freestanding (100)-oriented tetragonal Hf₀.₅Zr₀.₅O₂ (P42/nmc) thin film with a thickness of 8 cation layers, indexed on a 3.6 × 3.6 × 5.2 Å cell, Hf and Zr in alternate planes, with 3 NH3 taken up on each face per 37 Å² cell | LDA on r2SCAN+rVV10 geometries (remark: not checked against measurements; the bare film is only metastable) | adsorption energy per NH₃ relative to the bare film (negative if favorable): -1.392 eV
the second intermediate in the aqueous cleavage of the Si-O bond of Si(OH)F2-OH by HF2⁻ with NH4⁺, 3 further explicit waters, etchant at 1 mol/L, its parts already together, associative path; at this point: adduct | B3LYP-D4/C-PCM | Si-O bond distance (bond to the leaving group): 1.716 angstrom
Cl-substituted 2H-WS₂ (P63/mmc, 1% of S replaced, N_Cl = 3.7×10²⁰ cm⁻³), bulk layered crystal, periodic array of neutral dopants, at the undoped r2SCAN+rVV10 lattice, site symmetry m, no spin-orbit coupling | TASK on r2SCAN+rVV10 geometries (remark: not checked against measurements; another form is close in energy, and other methods may prefer it) | conduction valley energy at k = K + 0.25(H − K) relative to the CBM in the undoped host: 0.022 eV | shift on doping of the conduction valley located 0.25 of the way from K to H relative to the conduction band minimum: 0.037 eV
α-AlF₃(01-12) with one extra AlF₃ formula unit, ligand transfer F* + Zn(CH3)2 → CH3* + ZnF(CH3), which hands CH3 to the added Al atom (originally bonded to 5 F), 1.92 nm² cell | r2SCAN+rVV10 | d_C-Al (new bond, product): 1.91 angstrom
HfN (space group Fm-3m), Ga migration by the interstitial mechanism | r2SCAN | Q_Bader(Ga), lowest-energy state: -1.02 e | magnetic moment of the gallium atom in the minimum-energy configuration: 0 Bohr magnetons | relaxation volume in the lowest-energy state: 24.2 Å3 | closest Ga-N contact in the lowest-energy structure: 1.84 angstrom
near-interfacial V_O defect with one N atom added, a-SiO₂ on a-InGaZnO₄, 6.3 Å into the amorphous InGaZnO4 from interface 2 | HSE06 (remark: one site in one model) | total spin moment in charge state +3: 0.00 Bohr magnetons | d_min of the N atom (bond to O, q = +3): 1.414 angstrom | IAO charge on the nitrogen atom (q = +3): -0.25 e
amorphous InZnO_x (In/Zn = 1/2), O atom (bonded to 2 In and 2 Zn; 3.37 Å from the defect) at interstitial H (charge +1; as a hydroxyl; nearest metals Zn at 2.4 Å, Zn at 2.5 Å, Zn at 2.6 Å, Zn at 2.7 Å and In at 2.7 Å) | HSE06 on r2SCAN geometries (remark: such values missed their lab check; a learned potential made the glass; the sign means little, as η is near 1) | ¹⁷O quadrupole coupling C_Q (eQV_zz/h): 1.86 MHz
(111)A-oriented InP with a clean 2×2 surface, reaction PH2C(CH3)3(g) → PHC(CH3)3* + H* (dissociative adsorption; PHC(CH3)3 goes to the In atom and H to the P atom) at two bonded surface atoms (bare In and bare P), 1.80 nm² cell | r2SCAN+rVV10 | change in activation energy on including ZPE, with the adsorbed state as the initial state: -0.12 eV | zero-point vibrational contribution to the energy of the activated complex, relative to the separated reactants: -0.10 eV | zero-point vibrational energy (ZPVE) correction to the adsorption energy of the reactant before it reacts: 0.02 eV | zero-point vibrational energy (ZPVE) correction to the reaction energy of the product relative to the separated reactants: -0.01 eV
(Zn, Ta) co-doped anatase TiO₂ (4 Zn_Ti + 8 Ta_Ti in 12 f.u.), lowest arrangement found, stress-free, space group P-1 | r2SCAN+rVV10 (remark: not checked against measurements) | average Ta bond length: 1.970 angstrom | Ta effective coordination number: 5.7 | average Zn bond length: 2.067 angstrom | Zn effective coordination number: 5.3
alpha-Al₂O₃, cobalt interstitial (Coᵢ), charge +1, spin 1, about S6 symmetry, nucleus: Co with 6 O at 2.05 Å and 2 Al at 2.18 Å, part of the defect and with the most spin | PBEsol on HSE06 geometries | net unpaired spin inside the atomic Voronoi polyhedron: 1.749 electrons
second transition state in the aqueous cleavage of the Si-N bond of SiF₃-NHSi(OH)₃ (a silicon nitride cluster model) by F⁻, 3 further explicit waters, etchant at 1 mol/L, associative path; at this point: Si-O forms | B3LYP-D4/C-PCM | Si-N bond distance (bond to the leaving group): 1.776 angstrom | abs(ν_imag): 89 cm-1 | incipient Si–O bond length: 2.580 angstrom | angle of the bond being formed to the leaving-group bond: 82 °
Ca+Sn co-substituted AlN in the zinc blende structure (cation site fractions: Ca 12.5%, Sn 12.5%), stress-free, one quasi-random Al36Ca6Sn6N48 cell | r2SCAN (remark: not checked against measurements) | a lattice parameter: 4.545 angstrom
freestanding (101)-oriented tetragonal ZrO₂ (P42/nmc) thin film with a thickness of 6 cation layers, indexed on a 3.6 × 3.6 × 5.2 Å cell, bare, doped with 1 Be for Zr and 1 O vacancy per 45 Å² cell, dopants in the second cation layer | r2SCAN on r2SCAN+rVV10 geometries (remark: not checked against measurements; the doped film is only metastable) | solution energy per Be, taking up wurtzite BeO and giving off monoclinic ZrO₂: 1.626 eV per Be | Δ(E_vac,near − E_vac,far) on doping (faces near to and far from the dopants): -0.93 eV
substitutional Pd on the Ru site in amorphous Ru₇₀Ta₃₀, mean over sites | RPBE on r2SCAN geometries (remark: not checked against measurements; a learned potential made the glass; sites were chosen for an easy hop of the host's atom) | impurity–vacancy binding energy with a neighboring V_Ru (positive values mean attraction): 0.19 eV | vacancy-mediated migration barrier into an adjacent Ru vacancy: 0.23 eV
amorphous InGaZnO4 with 6.9 OH per nm², band of the antisymmetric W-O stretch of O bonded to Ga and W (mixed with the Ga-O stretch of O bonded to Ga and W; one mode per cell) at the reacting site after the step O-H* + O-WF5* → (O)2WF4* + HF (earlier: WF6 binds at O-H and loses F as HF), 1.2 nm² cell | rev-vdW-DF2 (remark: not checked against measurements; one small patch, and a learned potential made the glass; the product may have lower forms) | IIR per cell (E ⊥ surface): 8.1 km/mol
gaseous Se(NEt2)(OH), name: (diethylamido)(hydroxo)selenium | r2SCAN-D4//ωB97X-D3(BJ) (remark: not checked against measurements) | vertical ionization energy: 8.18 eV | adiabatic electron affinity: 0.52 eV | vertical detachment energy of the anion: 1.92 eV
single H trapped at an O vacancy in amorphous In–Sn–O with an In:Sn cation ratio of 5:1 | r2SCAN (remark: a learned potential made the glass; not checked against measurements) | SD over sites of the vacancy-filling reaction energy per H atom, H₂ gas as source, charge 0 before and +1 after filling, EF = E_CBM: 0.97 eV | SD over sites of the vacancy-filling reaction energy per H atom, H₂ gas as source, charge +2 before and +1 after filling, EF = E_CBM: 0.41 eV
orthorhombic Hf0.5Zr0.5O2(100) on amorphous SiO2, O vacancy with added N (charge +1; 0.6 Å into the orthorhombic Hf0.5Zr0.5O2 from the interface; nearest its centre are N at 0.0 Å, O at 1.5 Å and Zr at 2.0 Å) in a stack | PBEsol on HSE06 geometries (remark: atoms' shifts narrowly missed their lab check; one small model of the interface; the alloy is an ordered stand-in; includes a wider rearrangement of the stack) | O 1s ΔBE due to the defect (initial state, single atom, r = 1.5 Å from the defect centre): 1.76 eV | Zr 3d ΔBE due to the defect (initial state, single atom, r = 2.0 Å from the defect centre): 0.18 eV | Hf 4f ΔBE due to the defect (initial state, single atom, r = 2.1 Å from the defect centre): 0.11 eV | Si 2p ΔBE due to the defect (initial state, single atom, r = 2.5 Å from the defect centre): 0.50 eV | O 1s ΔBE due to the defect (initial state, single atom, r = 2.6 Å from the defect centre): 0.26 eV | O 1s ΔBE due to the defect (initial state, single atom, r = 2.7 Å from the defect centre): 0.30 eV
O-vacancy–H complex near the interface of HfO₂ on SiO₂ on Si(001) (model 2), 0.8 Å into the amorphous SiO2 from interface 1, the upper (001) face of Si against SiO2 | r2SCAN (remark: one site in one model; not checked against measurements) | EB for H relative to H_i 2.7 Å into a-SiO₂ (EF at Si VBM, EB > 0 bound): -1.00 eV
β-Ga₂O₃, complex of carbon replacing oxygen and carbon replacing oxygen (CO–CO), charge +1, spin 1/2, on the O site with 3 Ga at a mean 1.91 Å and the O site with 3 Ga at a mean 1.91 Å, about Ci symmetry, nucleus: C with 1 C at 1.30 Å and 2 Ga at 1.97 to 2.13 Å, part of the defect and with the most spin, mean of 2 alike | DD-PBE0 on HSE06 geometries | A_iso(¹³C): -5.13 MHz | dipolar ¹³C hyperfine coupling constant T (A∥ = a_iso + 2T): 24.3 MHz | net unpaired spin inside the atomic Voronoi polyhedron: 0.237 electrons
the reaction CH3C(O)2CHC(CH)O* → CH3C(O)2CHC(C)O* + H* on Ir(100) | harmonic transition-state theory on rev-vdW-DF2 (remark: this method missed its lab check on barriers) | log10 of the rate constant of the forward reaction in s⁻¹ at 200 °C: 5.0 | log10 of the rate constant of the forward reaction in s⁻¹ at 300 °C: 6.5 | log10 of the rate constant of the forward reaction in s⁻¹ at 400 °C: 7.5 | log10 of the reverse reaction rate per site in s⁻¹ at unit coverages and 300 °C: 4.6
rutile GeO2 (space group P42/mnm), Y on Ge's site, charge +1, spin 1, about C2v symmetry, nucleus: O with 2 Ge at 1.82 Å and 1 Y at 2.11 Å, 2.88 Å from the atom with the most spin, mean of 2 alike | r2SCAN on HSE06 geometries | net unpaired spin inside the atomic Voronoi polyhedron: 0.027 electrons
amorphous InGaO_x (In/Ga = 1/5), O atom (bonded to 3 Ga; 2.97 Å from the defect) at an O vacancy holding one H (charge -1; as H on metal; the missing O was bonded to 3 Ga; nearest metals Ga at 1.6 Å, Ga at 1.8 Å, Ga at 2.5 Å, Ga at 3.4 Å and Ga at 3.6 Å) | r2SCAN (remark: such values missed their lab check; a learned potential made the glass; metals trap two of the electrons, and in HSE06 such forms are almost never as stable as charge +1) | ¹⁷O quadrupole coupling C_Q (eQV_zz/h): 4.92 MHz | ηQ: 0.47
hydroxylated wurtzite ZnO(0001), with 5.6 bridging OH per nm², B atom (in B2H6; bonded to 3 H, and to O of the surface) of reacted B2H6 (rearranged), coverage 0.92 per nm² | r2SCAN+rVV10 (remark: the slab has an unscreened polarization field; other products may be lower) | shortest B–H bond length: 1.20 angstrom | longest B-H bond distance: 1.34 angstrom | length of the B-O bond to the substrate: 1.42 angstrom | vertical distance above the highest heavy atom of the adsorbate-free surface: 1.1 angstrom
aqueous-phase hydrolytic cleavage of the Si–H bond of Si(OH)₃-H with H₃O⁺ as the acid, 3 further explicit waters, etchant at 1 mol/L, associative path | B3LYP-D4/C-PCM (remark: this method missed its lab check; probably too high, as the hydronium must stay beside the bond) | ΔG(lower → upper point) at T = 25 °C using the barrier-determining pair from ωB97M-V: 129.4 kJ mol⁻¹
4H-SiC (space group P63mc), Be on Si's site next to interstitial F, 4H polytype, charge 0, spin 1/2, on the hexagonal site of Si, about Cs symmetry, nucleus: Si with 4 C at 1.85 to 1.91 Å, 1.85 Å from the atom with the most spin, mean of 2 alike | HSE06 | net unpaired spin inside the atomic Voronoi polyhedron: 0.004 electrons | site-projected net spin of s character (PAW sphere): -0.003 electrons | net p-electron spin within the atom's projector augmented-wave sphere: -0.009 electrons | d contribution to the site's PAW-sphere spin magnetisation: 0.009 electrons
a-Al₂O₃ on a-In₃GaZn₂O₈, O atom (bonded to 3 Al at 1.79 to 1.85 Å; 2.6 Å from the defect's centre; 3.0 Å into the amorphous Al2O3 from the interface) at an O vacancy (charge +2; 2.1 Å into the amorphous Al2O3 from the interface) in a stack | HSE06 ΔSCF (remark: atoms' shifts narrowly missed their lab check; one small model of the interface; includes a wider rearrangement of the stack; atoms move off their sites) | defect-induced shift in the O 1s binding energy of the same atom: 1.35 eV
amorphous In-Ga-Zn oxide (In:Ga:Zn = 1:2:1), O atom (bonded to 2 Ga and 1 Zn; 2.73 Å from the defect) at an O vacancy holding one H (charge +1; as H on metal; the missing O was bonded to 2 Ga and 1 Zn; nearest metals Ga at 1.7 Å, Zn at 2.2 Å, Ga at 2.9 Å, Ga at 3.0 Å and Zn at 3.3 Å) | HSE06 on r2SCAN geometries (remark: such values missed their lab check; a learned potential made the glass; includes a lasting rearrangement of the glass) | ¹⁷O quadrupole coupling C_Q (eQV_zz/h): -5.28 MHz
amorphous In-Ga-Zn oxide (In:Ga:Zn = 3:2:1), Ga atom (neighbours O at 1.83, 1.83, 1.84 and 1.88 Å; nearest metal Ga at 2.91 Å), defect-free, quenched sample 3 | r2SCAN ΔSCF (remark: not checked against measurements; a learned potential made the glass) | EB(Ga 2p) − ⟨EB(Ga 2p, defect-free film)⟩: -0.04 eV
the gas-phase dissociative ionization e⁻ + Hf(EtCp)(NMe2)2 → Hf(EtCp)(NMe2) + NMe2⁺ (rearranged) + 2 e⁻ | PBE0-D3(BJ)//ωB97X-D3(BJ) (remark: not checked against measurements) | thermochemical onset at 0 K: 9.82 eV
Cu (space group #225), pair of substitutional Mn and Ti atoms on the Cu sublattice, 108-site supercell | PBEsol on rescaled r2SCAN geometries (remark: not checked against measurements; only an order of magnitude, with no vibrational entropy) | common logarithm of the equilibrium pair formation constant at 100 °C (pairs over the product of unbound solutes, each normalised per host atom, at infinite dilution): 2.0 | common logarithm of the equilibrium pair formation constant at 400 °C (pairs over the product of unbound solutes, each normalised per host atom, at infinite dilution): 1.8
amorphous multicomponent oxide with In, Ga and Zn cations in a mole ratio of 4:1:1, O atom (bonded to 1 In, 1 Ga and 1 Zn at 1.82 to 2.11 Å), defect-free, quenched sample 5 | LAK on r2SCAN geometries (remark: such values missed their lab check; a learned potential made the glass) | ¹⁷O quadrupole coupling C_Q (eQV_zz/h): 4.26 MHz